DFT results

According to HSE06, the (100) facet of monoclinic ordered Rb0.5K0.5BiO2 (space group C2, monoclinic) (6.5 Å film) has a calculated lowest direct band-gap energy E_dir of 3.399 eV.
According to MVS, the (001) surface of CsAlSe2 (space group C2/c) (11.1 Å film) has a calculated lowest direct band-gap energy E_dir of 3.714 eV.
At the HSE06+D3 level, a nanosheet of trigonal HfW2O8 (space group P-3m1, trigonal) (2 layers) shows a calculated lowest direct band-gap energy E_dir of 5.396 eV.
At the HSE03+SOC level, the (11-20) surface of GaAl3PSb3 (space group R3m) (8.5 Å film) shows a calculated lowest direct band-gap energy E_dir of 1.590 eV.
According to v2-sregTM, monoclinic CsTeSe3 (space group P21/c, monoclinic) has a calculated lowest direct band-gap energy E_dir of 1.340 eV.
According to LDA, the (11-20) facet of rhombohedral NaHgF3 (space group R3c, rhombohedral) (5.9 Å film) has a calculated lowest direct band-gap energy E_dir of 2.124 eV.
At the r2SCAN+D4+SOC level, the (110) facet of orthorhombic CuAsTe3 (space group Cmc21, orthorhombic) (12.4 Å film) shows a calculated lowest direct band-gap energy E_dir of 0.377 eV.
According to GW (G0W0@r2SCAN), a sheet of Bi2Te3 (space group R3m) (1 layer) has a calculated lowest direct band-gap energy E_dir of 1.927 eV. Experimentally, bulk Bi2Te3 (R-3m) has a smallest direct gap of 0.18 eV.
At the r2SCAN level, the (100) surface of CsCNSe (space group Pnma) (4.0 Å film) shows a calculated lowest direct band-gap energy E_dir of 4.584 eV.
According to HSE06, the (010) facet of monoclinic CaLa2HfO6 (space group P21/c, monoclinic) (11.9 Å film) has a calculated lowest direct band-gap energy E_dir of 4.653 eV.
At the HSEsol level, tetragonal ordered Cd0.4Hg0.4Zn0.2Te (space group I-4m2, tetragonal) shows a calculated lowest direct band-gap energy E_dir of 0.721 eV.
According to HISS, the (11-20) surface of KMgSbCl6 (space group P312) (10.0 Å film) has a calculated lowest direct band-gap energy E_dir of 4.616 eV.
According to revTPSS, a nanosheet of monoclinic Sn2PtS5Se (space group Cm, monoclinic) (1 layer) has a calculated lowest direct band-gap energy E_dir of 1.944 eV.
At the sX-LDA level, trigonal CsLiSnCl6 (space group P312, trigonal) shows a calculated lowest direct band-gap energy E_dir of 4.152 eV.
According to HISS+SOC, the (100) surface of Sr3As2 (space group Immm) (9.1 Å film) (remark: doubtful: the gap is so narrow that the bands may be crossed or inverted) has a calculated lowest direct band-gap energy E_dir of 0.068 eV.
According to HSE06, the (010) surface of CdZn4Se4Te (space group Imm2) (6.2 Å film) has a calculated lowest direct band-gap energy E_dir of 1.920 eV.